Simulation summary

Compound; Symmetry; Functional; V/N [Å³ per atom]
TiVAlN; #187; hybrid DFT (HSE06); 12